When A-type yttrium sesquioxide in P-3m1, trigonal is calculated with DFT-PBE, the theoretical maximum bandgap in the neighbourhood of the Fermi energy is 4.155 eV and the theoretical energy gap between occupied and unoccupied states is 4.155 eV. When Y2O3 (Ia-3) is measured, the band gap is 5.6 eV (approximate).